First-principles data

C20H15BrO3S (space group P21) by r2SCAN -> r2SCAN gap without the coupling 3.08 eV